ScRuSn5 (space group P4/mmm) was studied in HSE06, where its formation energy per atom equals -0.18 eV atom⁻¹.

BaAg2IrF8 (space group No. 10) was studied in LDA (remark: doubtful: it includes the strain energy of another functional's geometry), where its formation energy per atom equals -2.22 eV atom⁻¹.